PBEsol gives layered LiCoO2 (R-3m) (-3% biaxial strain in the (10-10) plane) (remark: doubtful) an ε$_{zz}$ (z normal to the (10$\bar{1}$0) plane) of 1.632 %. PBEsol gives delafossite ScCuO2 (R-3m) (+3% biaxial strain in the (10-10) plane) an ε$_{zz}$ (z normal to the (10$\bar{1}$0) plane) of -2.380 %.